r²SCAN+rVV10 run on initially bare m-HfO₂(-111) after adsorption of 6.9 HBr/nm², simulation cell with a 1.31 nm² cross-section parallel to the surface (remark: a rebuilt layer, which a real surface needn't reach) finished: vacuum-referenced VBM of the slab's upper half = -7.28 eV, lowest unoccupied eigenvalue of the upper half of the slab, aligned to the vacuum level = -3.72 eV
r²SCAN+rVV10 run on β-Si3N4(0001) with 6.0 NH2 and 6.0 NH per nm², after adsorbing 4.0 HCl per nm², 1.50 nm² cell finished: vacuum-referenced VBM of the slab's upper half = -6.23 eV, lowest unoccupied eigenvalue of the upper half of the slab, aligned to the vacuum level = -1.12 eV
HSE06//r²SCAN+rVV10 run on initially bare α-Al2O3(0001), after replacing 5.1 O per nm² by 2 Br each, 1.37 nm² cell (remark: a rebuilt layer, which a real surface needn't reach) finished: vacuum-referenced VBM of the slab's upper half = -7.98 eV, lowest unoccupied eigenvalue of the upper half of the slab, aligned to the vacuum level = -3.01 eV
r²SCAN+rVV10 run on Si(100)-(2×1), with one H on each dimer atom, after replacing 3.4 H per nm² by F, 1.18 nm² cell (remark: this method missed its lab check on level shifts) finished: vacuum-referenced VBM of the slab's upper half = -5.95 eV, lowest unoccupied eigenvalue of the upper half of the slab, aligned to the vacuum level = -4.61 eV
r²SCAN+rVV10 run on restructured pre-fluorinated w-ZnO(10-10) carrying F, after O-to-F exchange of 2.2 O nm⁻² at 2 F per O removed, simulation cell with a 1.34 nm² cross-section parallel to the surface (remark: a rebuilt layer, which a real surface needn't reach) finished: vacuum-referenced VBM of the slab's upper half = -7.76 eV, lowest unoccupied eigenvalue of the upper half of the slab, aligned to the vacuum level = -5.84 eV
r²SCAN+rVV10 run on rearranged form of fluorinated rutile TiO2(110), with terminal F and bridging F, after replacing 3.5 O per nm² by 2 F each, simulation cell with a 1.15 nm² cross-section parallel to the surface (remark: a rebuilt layer, which a real surface needn't reach; sensitive to the slab's thickness) finished: vacuum-referenced VBM of the slab's upper half = -9.56 eV, lowest unoccupied eigenvalue of the upper half of the slab, aligned to the vacuum level = -6.48 eV
HSE06//r²SCAN+rVV10 run on (010)-oriented β-Ga₂O₃ with a hydroxylated surface (5.8 bridging and 5.8 terminal OH per nm²), treated with HF to an adsorbed density of 1.5 nm⁻², simulation cell with a 1.37 nm² cross-section parallel to the surface finished: vacuum-referenced VBM of the slab's upper half = -8.07 eV, lowest unoccupied eigenvalue of the upper half of the slab, aligned to the vacuum level = -3.34 eV
HSE06//r²SCAN+rVV10 run on Cl-terminated Si₀.₅Ge₀.₅(100)-(2×1) (one Cl per dimer atom) after adsorption of 19.6 O atoms/nm², simulation cell with a 1.23 nm² cross-section parallel to the surface (remark: a rebuilt layer, which a real surface needn't reach; one random arrangement of the alloy; r2SCAN+rVV10 missed its lab check on level shifts) finished: vacuum-referenced VBM of the slab's upper half = -5.98 eV, lowest unoccupied eigenvalue of the upper half of the slab, aligned to the vacuum level = -4.46 eV